Computed values

| Crystal | Symmetry | Case | Functional | Remark | Surface energy σ [J/m^2] | observed |
|---|---|---|---|---|---|---|
| α-titanium | - | (10-10) facet, slab thickness = 5.1 Å | DFT-PBE | - | 2.04 | Ti (P63/mmc): mean surface energy 1.7 J/m² |
| Si2CGe | I-42d | (110) surface, 8.8 Å film | LAK | doubtful: it includes the strain energy of another functional's geometry | 1.57 | - |
| hexagonal MgPb2 | No. 187 | (11-20) facet, slab thickness = 6.9 Å | EAM (force field) | - | 0.44 | - |
| tetragonal HfNbO4 | No. 123 | (101) facet, slab thickness = 5.8 Å | PET-OMat-S (machine-learned potential) | - | 0.84 | - |
| CsCl-type CsBr | Pm-3m | (110) surface, 15.0 Å film | WC | doubtful: it includes the strain energy of another functional's geometry | 0.14 | - |
| anti-NiAs-type niobium mononitride | - | (10-10) facet, slab thickness = 7.7 Å | DFT-PBE | - | 2.15 | - |
| α-NaFeO2-type potassium bismuth sulfide | - | (10-10) facet, slab thickness = 3.6 Å | DFT (r2SCAN) | - | 0.47 | - |
| Ga2AlAs3 | Imm2 | (010) surface, 18.1 Å film | MS2 | doubtful: it includes the strain energy of another functional's geometry | 0.71 | - |
| hexagonal titanium aluminide (TiAl) | No. 187 | (11-20) facet, slab thickness = 7.2 Å | PET-OMAD-S (machine-learned potential) | - | 1.70 | - |
| rhombohedral Cd2SeTe | No. 160 | (11-20) facet, slab thickness = 9.1 Å | DFT-PBEsol | doubtful: it includes the strain energy of another functional's geometry | 0.26 | - |
| tetragonal Fe2Co3 | No. 139 | (001) facet, slab thickness = 14.2 Å | DFT-PBE | - | 2.34 | - |
| orthorhombic CoWP | No. 62 | (001) facet, slab thickness = 6.7 Å | r2SCAN+rVV10 | doubtful: it includes the strain energy of another functional's geometry | 2.96 | - |
| tetragonal magnesia (MgO) | No. 136 | (100) facet, slab thickness = 5.6 Å | AM05 | doubtful: it includes the strain energy of another functional's geometry | 0.85 | MgO (phase not stated): surface energy 1.2 J/m² ((100) face, 77 K) |
| monoclinic NbW2Si6 | No. 12 | (100) facet, slab thickness = 12.0 Å | DFT-PBE | - | 2.22 | - |
| cubic potassium fluoride (KF) | No. 225 | (001) facet, slab thickness = 21.2 Å | PET-MAD-S 1.6+D3(BJ) (machine-learned potential) | - | 0.34 | - |
| WMo | Cmme | (110) surface, 7.7 Å film | EAM (force field) | - | 2.77 | - |